Calculated properties

formula; symmetry; system; method; remark; result; lab value
gas-phase reaction HfCp2Cl2 + SiF(OH)(OSiH3)2 → Hf(OSiF(OSiH3)2)Cp2Cl + HCl; -; "second reactant: a molecular model of a silanol beside a fluoride; surface modeled: silica"; r2SCAN-D4//ωB97X-D3(BJ); not checked against measurements; ΔH of reaction at 298 K -1.8 kJ/mol; -
a-InGaZnO4 (cooling rate 270 K/ps); -; "O atom (of a hydroxyl; neighbours Ga at 2.05 Å (which has 5 O), Ga at 2.10 Å (5 O), Zn at 2.18 Å (4 O); H at 0.966 Å; 0.97 Å from the defect) at interstitial H (charge -1; as a hydroxyl; nearest metals Ga at 2.5 Å, Ga at 2.6 Å, Zn at 2.6 Å, Ga at 2.8 Å and Zn at 2.9 Å)"; r2SCAN; "not checked against measurements; a learned potential made the glass; it may ionize in a larger cell; metals trap two of the electrons, and in HSE06 such forms are almost never as stable as charge +1; without the cell's charged background, about 0.2 eV higher per unit of positive charge; with the core hole its sign may differ"; "initial-state ΔBE(O 1s) vs. the O mean in the defect-free film 1.04 eV; O 1s BE shift (initial state only, same atom, defective minus pristine) 1.47 eV"; -
pre-reactive complex for the protonolysis reaction NbCl5 + CH3OH → Nb(CH3O)Cl4 + HCl in the gas phase; -; singlet; ωB97X-D3(BJ); -; "H–Cl distance (bond formed in the reaction) 2.49 Å; bond order (Mayer) of the H–Cl bond formed on going from reactants to products 0.02"; -
α-tin(II) oxide; P4/nmm; nearest-neighbor Vac_O–Vac_Sn pair, charge 0, atom: Sn with 4 O at 2.09 to 2.32 Å, 3.8 Å from the defect; PBEsol ΔSCF on r2SCAN geometries; such values missed their lab check, which had only other elements; Sn 3d BE shift vs. pristine crystal -0.21 eV; -
the aqueous cleavage of the Al-N bond of [Al(OH)3-NH2]⁻ (a cluster model of AlN in an alkali) by HF2⁻; -; 3 further explicit waters, etchant at 1 mol/L, a path on which the metal first binds the new group; ωB97M-V/C-PCM//B3LYP-D4; "this method missed its lab check; the change with temperature is unreliable; continuum solvation is poor at so high a charge; the metal has fewer neighbors than in many solids, so may react far more easily than its film; the metal may hold too few waters; ωB97M-V's barriers on metals are below measured ones"; decadic logarithm of the Eyring–Polanyi rate per bond in s⁻¹ at 80 °C with etchant at 1 mol dm⁻³ 10.6; -
bare Ge(001)-2×1 surface; -; reaction As (adatom) + Ge (top layer) → As (top layer) + Ge (adatom) (incorporation of an adatom), 2.56 nm² cell; RPBE//r2SCAN+rVV10; not checked against measurements; incorporation energy (negative if favorable) -0.36 eV; -
Al7BN8; Cm; interstitial O, an ordered alloy; r2SCAN; "the guest may have taken a host atom's site; this charge state isn't settled"; net atomic charge of O from Bader analysis, defect charge state +2 -1.73 e; -
bare (100) surface of TiN; -; ordered monolayer of the phosphonic acid C11H25O3P (R-PO(OH)2 → RPO3H* + ½ H2, R = undecyl), 3.74 molecules per nm², 1 per cell; optB88-vdW on rev-vdW-DF2 geometries; "not checked against measurements; noisy by about 0.05 eV"; φ (uncoated substrate) 3.20 eV; -
amorphous SiOCN (hydrogen content 11 at.%, cell composition Si40O40N18C10H14); -; one triplet O2 molecule, at one cell's bottleneck, in a ring of 11 Si, 1 C, 3 N and 7 O atoms, centred 2.2 Å from the nearest atom of the undisturbed glass, closest contact O to H 2.36 Å; r2SCAN+rVV10; "not checked against measurements; the glass is a bond-switching model; the search can miss sites where the gas takes an electron or reacts"; "Ea for permeation (highest transition state on the easiest route through the glass vs. the free gas) -0.01 eV; energy barrier for diffusion along the easiest path through the glass (highest point minus lowest-energy site) 0.30 eV; zero-point vibrational energy correction to the permeation barrier height 0.03 eV"; -
gaseous MnCl2; -; name: manganese dichloride; CCSD(T)//ωB97X-D3(BJ); "not checked against measurements; spin-contaminated"; ionization energy (adiabatic) 10.87 eV; -
thermally activated (plasma-free) ALD of RuAl on RuAl(100) with Al termination, exposures in the order Ru3(CO)12, AlCl3, H2; -; doses: 10 Pa for 2 s then 100 Pa for 10 s then 100 Pa for 10 s, with 5 s purges; a mean-field microkinetic model on rev-vdW-DF2 (worse than guessing on published processes); "this model missed its lab check; growth from the precursor alone may be false; the model has no sink for the precursor's carbon, so any that stays limits growth; no growth of RuAl, with solid Al2O3 favoured; that may be false, as this functional puts deposition too far uphill; not yet steady"; "net GPC (Al, 300 °C) -0.0079 atoms/nm²; net GPC (Ru, 300 °C) 0.00 atoms/nm²"; -
elemental rhodium; Fm-3m; in compression along [100], other stresses relaxed; r2SCAN; -; "stored elastic energy at 0.8% strain in compression 0.9 meV atom⁻¹; stored elastic energy at 2% strain in compression 5.7 meV atom⁻¹; stored elastic energy at 4% strain in compression 23.2 meV atom⁻¹; stored elastic energy at 6% strain in compression 52.2 meV atom⁻¹; stored elastic energy at 8% strain in compression 92.4 meV atom⁻¹; stored elastic energy at 10% strain in compression 142.7 meV atom⁻¹"; -
CoSi; P213; (201) surface, outer planes as cut: Si/Co/Co/Co at depths of 0.0/0.2/0.3/0.8 Å; RPBE//rev-vdW-DF2; not checked against measurements; workfunction 4.53 eV; CoSi (P213): work function = 4.87 eV (polycrystal)
amorphous In-Zn oxide (In:Zn = 1:2); -; "Zn atom (bonded to 5 O; to 4 O without the defect; 2.74 Å from the defect) at interstitial H (charge -1; as a hydroxyl; nearest metals Zn at 2.3 Å, Zn at 2.6 Å, Zn at 2.6 Å, Zn at 2.6 Å and Zn at 2.7 Å)"; HSE06 on r2SCAN geometries; "such values missed their lab check; a learned potential made the glass; it may ionize in a larger cell; metals trap two of the electrons, and in HSE06 such forms are almost never as stable as charge +1"; ⁶⁷Zn quadrupole coupling constant (C_Q) 20.7 MHz; -
reaction MoO* → Mo* + O* on Mo/N-terminated β-Mo2N(001); -; -; rev-vdW-DF2; the saddle has no imaginary mode on a rigid slab; "Mo–O distance in the transition state, breaking bond 3.21 Å; net QTAIM charge on the adsorbate in the transition state -0.94 e; ZPE correction to the forward barrier -0.02 eV"; -
the aqueous equilibrium [Co(C2O4)(H2O)4] ⇌ [Co(C2O4)(OH)(H2O)3]⁻ + H⁺; -; ligand, in any protonation state: oxalate; ωB97M-V/SMD//B3LYP-D4 with 12 explicit outer waters; "this method missed its lab check; the method's mean absolute error on like measurements is 1.6 log units"; "acid ionization constant (pK_a) at 25 °C 11.5; standard Gibbs free energy of reaction at 25 °C 65.8 kJ/mol"; -